DFT-r2SCAN run on MnP-type CoAs(011) slab (remark: on (011), O next to Co, H to As) finished: energy barrier for H2O dissociation from the molecularly adsorbed state (r²SCAN) = 1.23 eV, kinetic barrier to dissociative adsorption of H2O gas with the r2SCAN meta-GGA = 0.90 eV, adsorption energy ΔE_ads of H2O dissociated into neighboring fragments, calculated with r2SCAN = 0.33 eV, E_TS for H2O dissociation in r2SCAN = 0.903 eV
r2SCAN+rVV10 run on alpha-MoO3 finished: shear modulus = 49 GPa, modulus of elasticity = 116 GPa
optB86b-vdW run on K2Pt2Ge (space group C2/c, no. 15), NM calculation finished: mean atomic volume = 24.3 Å^3/atom
G0W0 with spin-orbit coupling run on Ba2YAgO4 (space group P4/mmm, no. 123) finished: calculated E_gap = 3.43 eV
DFT-r2SCAN run on γ-Nb4N3 (space group I4/mmm), (100) surface (remark: on (100), with the saddle 0.09 eV below the gas) finished: kinetic barrier to dissociative adsorption of H2 gas with the r2SCAN meta-GGA = 0 eV
DFT-r2SCAN run on Ni7Pd5 (space group C2/m) finished: compression modulus = 185 GPa
DFT-r2SCAN run on Hf2Ni3Si (space group P63/mmc), (10-12) surface (remark: on (10−12), O next to Hf, H to Hf and Ni) finished: energy barrier for H2O dissociation from the molecularly adsorbed state (r²SCAN) = 0.20 eV, adsorption energy ΔE_ads of H2O dissociated into neighboring fragments, calculated with r2SCAN = -2.96 eV, E_TS for H2O dissociation in r2SCAN = -0.953 eV
DFT-HSE06 run on Pb3SnTe4 (space group P4/mmm, no. 123) finished: calculated minimum vertical gap between the valence and conduction bands = 0.67 eV
DFT-PBEsol run on Sr2NiScPO3 (space group P4/nmm) finished: mean atomic volume = 15.2 Å^3/atom
DFT-r2SCAN run on NbPt8(301) slab (space group I4/mmm, no. 139) finished: E_vac − E_F = 5.41 eV
r2SCAN+rVV10 run on Bi2Sb2Te3 (space group R-3m, no. 166) finished: mean atomic volume = 33.6 Å^3/atom
r2SCAN+rVV10 run on BiCuSe2(001) slab (space group Pnma, no. 62) finished: valence band maximum below the vacuum level = 5.24 eV